Relaxed structures from a DFT study of (CH3)2NNH2 adsorbed on Ru(0001) precovered with 4.9 C2H5 per nm²

They can include metastable forms and reference structures, such as a clean host or a free molecule. Learned potentials proposed many of the starting structures, and made any amorphous part.

A slab (C12H33N2Ru64), relaxed in rev-vdW-DF2 with the first 32 atoms held:
111
Lattice="10.8425 0 0 -5.4212 9.3898 0 0 0 25" pbc="T T F"
Ru 0 1.565 6
Ru 2.711 1.565 6
Ru 5.421 1.565 6
Ru 8.132 1.565 6
Ru -1.355 3.912 6
Ru 1.355 3.912 6
Ru 4.066 3.912 6
Ru 6.777 3.912 6
Ru -2.711 6.26 6
Ru 0 6.26 6
Ru 2.711 6.26 6
Ru 5.421 6.26 6
Ru -4.066 8.607 6
Ru -1.355 8.607 6
Ru 1.355 8.607 6
Ru 4.066 8.607 6
Ru 1.355 0.783 8.138
Ru 4.066 0.783 8.138
Ru 6.777 0.783 8.138
Ru 9.487 0.783 8.138
Ru 0 3.13 8.138
Ru 2.711 3.13 8.138
Ru 5.421 3.13 8.138
Ru 8.132 3.13 8.138
Ru -1.355 5.477 8.138
Ru 1.355 5.477 8.138
Ru 4.066 5.477 8.138
Ru 6.777 5.477 8.138
Ru -2.711 7.825 8.138
Ru 0 7.825 8.138
Ru 2.711 7.825 8.138
Ru 5.421 7.825 8.138
Ru -1.327 3.898 10.244
Ru 1.349 3.897 10.234
Ru 5.44 1.544 10.262
Ru 8.131 1.547 10.277
Ru 0.017 1.564 10.291
Ru 2.705 1.57 10.283
Ru 4.055 3.918 10.261
Ru 6.79 3.916 10.266
Ru 2.704 6.245 10.271
Ru -2.708 6.269 10.264
Ru 0.019 6.253 10.273
Ru 5.439 6.257 10.254
Ru -4.055 8.6 10.274
Ru -1.352 8.616 10.29
Ru 1.36 8.615 10.264
Ru 4.073 8.614 10.271
Ru 4.054 0.796 12.336
Ru 9.49 0.77 12.327
Ru 5.398 3.134 12.29
Ru 8.169 3.133 12.306
Ru -1.344 5.484 12.315
Ru 4.091 5.491 12.296
Ru -2.712 7.824 12.315
Ru -0.015 7.828 12.319
Ru 2.715 7.787 12.329
Ru 5.427 7.821 12.297
Ru 1.359 0.742 12.416
Ru 6.819 0.787 12.405
Ru 2.772 3.128 12.364
Ru -0.027 3.178 12.387
Ru 1.386 5.532 12.37
Ru 6.756 5.494 12.376
C 3.95 2.57 14.089
C -1.199 3.911 14.065
H -1.427 5.064 14.127
H 5.07 2.849 14.156
H 8.578 3.48 14.191
C 1.739 6.569 14.246
H 3.979 1.44 14.282
H 2.566 7.37 14.252
C 6.594 5.476 14.54
H -0.048 7.894 14.455
C 6.984 1.03 14.562
H -2.398 8.268 14.636
N 1.175 0.689 14.672
H 9.165 0.982 14.703
H 6.825 2.106 14.749
H 4.451 5.87 14.714
H 0.335 0.104 14.846
H 0.871 1.667 14.764
H 2.236 5.775 14.831
H 5.439 7.319 14.808
H 6.541 4.427 14.878
H -3.3 5.883 14.929
H 6.116 0.512 15.002
C 0.563 7.147 15.028
C 5.415 6.25 15.105
C 8.273 0.62 15.266
H -0.136 6.363 15.344
C 3.407 3.185 15.39
H 3.631 4.258 15.419
H 2.969 8.921 15.363
H 2.32 3.077 15.473
C -0.59 3.694 15.463
H 0.435 4.088 15.505
N 2.17 0.469 15.702
H -0.575 2.626 15.719
C -2.74 8.5 15.664
H 0.897 7.701 15.927
H -3.489 7.748 15.976
H -1.185 4.196 16.25
H 5.35 6.21 16.213
H 8.348 1.057 16.283
H 3.866 2.713 16.277
H -1.871 8.439 16.336
C 1.59 0.762 17.009
H 1.263 1.81 17.055
H 0.722 0.105 17.24
H 2.36 0.606 17.778

A slab (C12H33N2Ru64), relaxed in rev-vdW-DF2 with the first 32 atoms held:
111
Lattice="10.8425 0 0 -5.4212 9.3898 0 0 0 25" pbc="T T F"
Ru 0 1.565 6
Ru 2.711 1.565 6
Ru 5.421 1.565 6
Ru 8.132 1.565 6
Ru -1.355 3.912 6
Ru 1.355 3.912 6
Ru 4.066 3.912 6
Ru 6.777 3.912 6
Ru -2.711 6.26 6
Ru 0 6.26 6
Ru 2.711 6.26 6
Ru 5.421 6.26 6
Ru -4.066 8.607 6
Ru -1.355 8.607 6
Ru 1.355 8.607 6
Ru 4.066 8.607 6
Ru 1.355 0.783 8.138
Ru 4.066 0.783 8.138
Ru 6.777 0.783 8.138
Ru 9.487 0.783 8.138
Ru 0 3.13 8.138
Ru 2.711 3.13 8.138
Ru 5.421 3.13 8.138
Ru 8.132 3.13 8.138
Ru -1.355 5.477 8.138
Ru 1.355 5.477 8.138
Ru 4.066 5.477 8.138
Ru 6.777 5.477 8.138
Ru -2.711 7.825 8.138
Ru 0 7.825 8.138
Ru 2.711 7.825 8.138
Ru 5.421 7.825 8.138
Ru 8.157 1.547 10.25
Ru 6.788 3.917 10.25
Ru -1.366 8.589 10.248
Ru 0.012 1.559 10.28
Ru 2.708 1.56 10.273
Ru 5.428 1.558 10.259
Ru -1.335 3.918 10.278
Ru 1.357 3.903 10.293
Ru 4.078 3.916 10.261
Ru 2.725 6.237 10.252
Ru 5.409 6.244 10.257
Ru -2.692 6.263 10.277
Ru -0.006 6.267 10.266
Ru -4.059 8.609 10.285
Ru 1.337 8.607 10.26
Ru 4.086 8.615 10.271
Ru 4.081 0.778 12.319
Ru 6.798 0.781 12.317
Ru -0.003 3.138 12.324
Ru 5.362 3.079 12.335
Ru 8.141 3.098 12.3
Ru 2.742 3.15 12.345
Ru 1.344 5.475 12.327
Ru 6.758 5.489 12.307
Ru -2.676 7.816 12.316
Ru 2.687 7.821 12.289
Ru 5.425 7.801 12.329
Ru 1.36 0.76 12.391
Ru 9.436 0.815 12.384
Ru -1.375 5.442 12.42
Ru 4.115 5.512 12.379
Ru 0.041 7.778 12.376
H 7.132 0.951 14.142
C 8.235 1.357 14.116
C 4.279 2.381 14.064
C 5.135 6.234 14.146
C 1.227 7.228 14.088
H 2.318 7.642 14.142
H 3.961 1.269 14.192
H 3.258 2.912 14.238
H 5.436 7.354 14.218
H 8.055 2.471 14.278
H 6.135 5.721 14.32
H 1.414 6.113 14.269
C -1.71 5.138 14.548
N 1.216 0.925 14.613
H 1.094 1.947 14.658
H 8.13 4.693 14.693
H -2.833 8.115 14.736
H 0.298 0.502 14.838
H -0.528 3.329 14.834
H -1.78 6.156 14.964
C -0.691 4.31 15.328
H 0.436 8.841 15.336
C 5.073 2.634 15.36
H 5.547 3.624 15.373
H 0.294 4.795 15.39
H 3.798 5.05 15.438
C 4.308 6.023 15.431
C 0.612 7.757 15.395
H 3.584 9.175 15.443
C 8.736 0.852 15.484
H 5.873 1.887 15.454
H 3.531 6.794 15.515
N 2.194 0.576 15.625
H -0.355 7.274 15.584
C -3.132 8.523 15.722
H 9.614 1.425 15.81
H -4.094 8.05 16.026
H 7.97 0.974 16.274
H 4.429 2.544 16.254
H 4.94 6.083 16.337
H 1.266 7.555 16.265
H -1.03 4.099 16.363
H -2.361 8.268 16.461
H 1.749 2.273 16.787
C 1.811 1.179 16.899
H 0.835 0.802 17.275
H 2.586 0.95 17.644

A slab (C12H33N2Ru64), relaxed in rev-vdW-DF2 with the first 32 atoms held:
111
Lattice="10.8425 0 0 -5.4212 9.3898 0 0 0 25" pbc="T T F"
Ru 0 1.565 6
Ru 2.711 1.565 6
Ru 5.421 1.565 6
Ru 8.132 1.565 6
Ru -1.355 3.912 6
Ru 1.355 3.912 6
Ru 4.066 3.912 6
Ru 6.777 3.912 6
Ru -2.711 6.26 6
Ru 0 6.26 6
Ru 2.711 6.26 6
Ru 5.421 6.26 6
Ru -4.066 8.607 6
Ru -1.355 8.607 6
Ru 1.355 8.607 6
Ru 4.066 8.607 6
Ru 1.355 0.783 8.138
Ru 4.066 0.783 8.138
Ru 6.777 0.783 8.138
Ru 9.487 0.783 8.138
Ru 0 3.13 8.138
Ru 2.711 3.13 8.138
Ru 5.421 3.13 8.138
Ru 8.132 3.13 8.138
Ru -1.355 5.477 8.138
Ru 1.355 5.477 8.138
Ru 4.066 5.477 8.138
Ru 6.777 5.477 8.138
Ru -2.711 7.825 8.138
Ru 0 7.825 8.138
Ru 2.711 7.825 8.138
Ru 5.421 7.825 8.138
Ru -4.066 8.588 10.248
Ru 1.373 8.617 10.244
Ru -0.019 1.569 10.29
Ru 2.743 1.57 10.261
Ru 5.439 1.556 10.257
Ru 8.147 1.552 10.276
Ru -1.345 3.914 10.255
Ru 1.34 3.904 10.255
Ru 4.069 3.911 10.266
Ru 6.78 3.925 10.287
Ru -2.711 6.247 10.282
Ru -0.002 6.241 10.259
Ru 2.715 6.247 10.262
Ru 5.428 6.247 10.259
Ru -1.338 8.625 10.268
Ru 4.074 8.624 10.294
Ru 1.369 0.776 12.261
Ru 5.425 3.087 12.338
Ru 8.18 3.149 12.315
Ru 2.686 3.192 12.344
Ru -1.348 5.463 12.317
Ru 4.062 5.452 12.284
Ru -2.654 7.801 12.288
Ru 0.003 7.837 12.297
Ru 2.711 7.798 12.317
Ru 5.436 7.781 12.34
Ru 4.005 0.748 12.36
Ru 9.493 0.749 12.441
Ru 6.773 0.864 12.387
Ru 0.065 3.16 12.406
Ru 6.768 5.477 12.393
Ru 1.35 5.569 12.368
C 2.983 0.134 14.155
H 1.872 0.386 14.166
C 6.31 2.031 14.212
H 5.345 2.686 14.199
C 1.67 6.688 14.214
H 2.533 7.445 14.225
H -2.415 8.381 14.233
C 1.098 3.034 14.304
H 2.216 3.332 14.278
N 5.834 7.456 14.444
H 0.052 8.21 14.368
C 9.738 0.672 14.61
H 1.131 1.993 14.646
H 7.886 3.551 14.592
H 4.239 5.476 14.642
H 5.892 1.161 14.743
H -4.219 8.07 14.674
H 9.679 1.75 14.803
H 2.106 5.882 14.832
N 6.254 6.082 14.761
H -0.056 0.425 14.85
C 0.517 7.369 14.952
C 7.306 2.756 15.114
H 0.154 4.843 15.13
H 5.056 7.723 15.067
H -2.607 6.598 15.248
H -0.291 6.669 15.202
H 7.763 0.07 15.358
C 0.464 3.843 15.443
C 5.081 5.431 15.36
C 3.468 0.633 15.526
H 3.532 1.732 15.54
H 8.025 2.073 15.564
H 5.3 4.379 15.556
H 3.554 8.239 15.642
C 3.405 9.333 15.599
C -3.481 6.146 15.736
H 4.462 0.234 15.772
H -0.44 3.322 15.797
H 0.856 7.857 15.887
H 6.787 3.246 15.959
H 7.629 5.13 16.041
H 2.783 0.328 16.34
H 1.143 3.94 16.314
H 4.793 5.937 16.305
H 8.987 0.306 16.634
H -3.778 6.731 16.628

A slab (C12H33N2Ru64), relaxed in rev-vdW-DF2 with the first 32 atoms held:
111
Lattice="10.8425 0 0 -5.4212 9.3898 0 0 0 25" pbc="T T F"
Ru 0 1.565 6
Ru 2.711 1.565 6
Ru 5.421 1.565 6
Ru 8.132 1.565 6
Ru -1.355 3.912 6
Ru 1.355 3.912 6
Ru 4.066 3.912 6
Ru 6.777 3.912 6
Ru -2.711 6.26 6
Ru 0 6.26 6
Ru 2.711 6.26 6
Ru 5.421 6.26 6
Ru -4.066 8.607 6
Ru -1.355 8.607 6
Ru 1.355 8.607 6
Ru 4.066 8.607 6
Ru 1.355 0.783 8.138
Ru 4.066 0.783 8.138
Ru 6.777 0.783 8.138
Ru 9.487 0.783 8.138
Ru 0 3.13 8.138
Ru 2.711 3.13 8.138
Ru 5.421 3.13 8.138
Ru 8.132 3.13 8.138
Ru -1.355 5.477 8.138
Ru 1.355 5.477 8.138
Ru 4.066 5.477 8.138
Ru 6.777 5.477 8.138
Ru -2.711 7.825 8.138
Ru 0 7.825 8.138
Ru 2.711 7.825 8.138
Ru 5.421 7.825 8.138
Ru 4.089 3.899 10.245
Ru 0.017 6.26 10.242
Ru 0.004 1.56 10.273
Ru 2.714 1.553 10.281
Ru 5.422 1.564 10.259
Ru 8.118 1.565 10.283
Ru -1.343 3.919 10.253
Ru 1.355 3.926 10.28
Ru 6.776 3.897 10.256
Ru -2.699 6.257 10.266
Ru 2.717 6.257 10.293
Ru 5.421 6.27 10.275
Ru -4.071 8.599 10.256
Ru -1.351 8.604 10.277
Ru 1.351 8.616 10.271
Ru 4.083 8.599 10.269
Ru 1.344 0.778 12.305
Ru 9.508 0.81 12.305
Ru 0.015 3.096 12.306
Ru 2.719 3.117 12.311
Ru 8.15 3.162 12.337
Ru 4.079 5.441 12.324
Ru 6.771 5.5 12.298
Ru -2.706 7.817 12.301
Ru -0.034 7.764 12.306
Ru 2.68 7.862 12.342
Ru 4.042 0.735 12.389
Ru 6.809 0.745 12.372
Ru 5.397 3.147 12.36
Ru -1.39 5.428 12.362
Ru 1.338 5.47 12.405
Ru 5.423 7.835 12.401
C 4.344 3.781 14.115
H 3.31 3.304 14.242
C -2.058 4.548 14.237
H 4.098 4.901 14.213
H 2.593 8.325 14.235
H 8.22 3.539 14.254
C 2.038 9.34 14.27
N 4.107 0.44 14.601
C 1.273 5.204 14.569
H 6.939 5.708 14.565
C 5.488 8.064 14.563
H -0.696 9.008 14.564
H 9.2 1.248 14.735
H 1.716 1.52 14.677
H 0.794 4.219 14.732
H 5.199 9.115 14.719
H -1.136 4.291 14.781
H -4.279 8.021 14.794
H 1.13 9.032 14.812
H 2.304 5.093 14.929
H -0.306 6.691 14.906
C -2.919 5.51 15.049
H 4.648 1.198 15.052
H -2.44 6.495 15.142
C 8.288 0.836 15.21
H 3.65 7.087 15.313
N 3.002 0.042 15.447
H 5.625 2.526 15.418
C 5.096 3.491 15.429
C 0.582 6.274 15.415
H 7.693 1.707 15.524
C 4.722 7.182 15.545
H 5.878 4.239 15.587
H 5.128 6.163 15.585
H 1.266 7.108 15.627
C 2.095 1.159 15.652
H 8.605 0.288 16.117
H 7.707 5.132 16.069
H 1.242 0.809 16.249
H 2.578 2.011 16.18
H 4.427 3.517 16.309
H 0.244 5.874 16.391
H -1.223 8.09 16.549
H 4.797 7.59 16.573
C -1.903 8.937 16.722
H 4.061 0.333 17.292
H -2.75 8.584 17.327

A slab (C10H25Ru64), relaxed in rev-vdW-DF2 with the first 32 atoms held:
99
Lattice="10.8425 0 0 -5.4212 9.3898 0 0 0 25" pbc="T T F"
Ru 0 1.565 6
Ru 2.711 1.565 6
Ru 5.421 1.565 6
Ru 8.132 1.565 6
Ru -1.355 3.912 6
Ru 1.355 3.912 6
Ru 4.066 3.912 6
Ru 6.777 3.912 6
Ru -2.711 6.26 6
Ru 0 6.26 6
Ru 2.711 6.26 6
Ru 5.421 6.26 6
Ru -4.066 8.607 6
Ru -1.355 8.607 6
Ru 1.355 8.607 6
Ru 4.066 8.607 6
Ru 1.355 0.783 8.138
Ru 4.066 0.783 8.138
Ru 6.777 0.783 8.138
Ru 9.487 0.783 8.138
Ru 0 3.13 8.138
Ru 2.711 3.13 8.138
Ru 5.421 3.13 8.138
Ru 8.132 3.13 8.138
Ru -1.355 5.477 8.138
Ru 1.355 5.477 8.138
Ru 4.066 5.477 8.138
Ru 6.777 5.477 8.138
Ru -2.711 7.825 8.138
Ru 0 7.825 8.138
Ru 2.711 7.825 8.138
Ru 5.421 7.825 8.138
Ru -1.367 8.587 10.249
Ru 8.15 1.547 10.25
Ru 0.012 1.562 10.267
Ru 2.705 1.558 10.272
Ru 5.428 1.556 10.266
Ru -1.338 3.918 10.278
Ru 1.355 3.906 10.295
Ru 4.077 3.912 10.267
Ru 6.784 3.912 10.256
Ru 2.727 6.234 10.255
Ru 5.407 6.242 10.255
Ru -2.695 6.26 10.275
Ru -0.006 6.267 10.262
Ru -4.058 8.612 10.274
Ru 1.336 8.611 10.264
Ru 4.082 8.609 10.273
Ru 1.323 0.762 12.326
Ru 4.059 0.769 12.329
Ru 6.804 0.782 12.331
Ru 0.007 3.117 12.332
Ru 2.73 3.128 12.348
Ru 8.143 3.09 12.306
Ru 1.345 5.48 12.324
Ru 6.751 5.485 12.312
Ru -2.693 7.833 12.319
Ru 2.683 7.816 12.293
Ru 5.438 7.817 12.34
Ru 9.466 0.805 12.375
Ru 5.355 3.068 12.353
Ru -1.379 5.443 12.407
Ru 4.116 5.514 12.383
Ru 0.041 7.776 12.372
C 8.312 1.362 14.115
C 4.232 2.346 14.086
C 5.182 6.258 14.131
C 1.22 7.22 14.085
H 2.314 7.62 14.15
H 7.23 0.95 14.21
H 3.938 1.225 14.208
H 5.503 7.37 14.233
H 8.146 2.473 14.3
H 3.208 2.851 14.269
H 6.179 5.73 14.303
H 1.392 6.1 14.263
C -1.707 5.119 14.525
H 8.147 4.641 14.664
H -0.387 3.372 14.764
H -1.818 6.135 14.942
C -0.656 4.316 15.288
C 9.003 0.828 15.384
H 5.866 1.882 15.446
C 5.055 2.618 15.362
H 5.518 3.613 15.354
H 0.285 4.867 15.422
H 3.814 5.065 15.39
C 4.348 6.025 15.409
C 0.599 7.759 15.386
H 0.539 8.856 15.357
H 3.65 9.121 15.355
H 10.028 1.217 15.461
H 3.591 6.814 15.513
H -0.421 7.379 15.522
H 8.452 1.119 16.298
H 4.432 2.535 16.269
H -1.015 4.024 16.294
H 4.982 6.05 16.313
H 1.195 7.467 16.27
